PBEsol+DMFT gives MnK$_{2}$F$_{2}$Cl$_{4}$ (I4/mmm) a maximum dynamically screened moment of a d shell in the paramagnetic state of 3.144 Bohr magnetons and a max. d-shell μ$_{inst}$ of 3.336 Bohr magnetons.